At the DFT (r2SCAN) level, orthorhombic Hf3Ir2CuInSb2 (130) in No. 44 shows an E_surf of 1.92 J m⁻².
According to r2SCAN+rVV10, VAs in I41md (remark: the magnetic order is undecided) has a magnetization M of 0.00 μ_B/atom.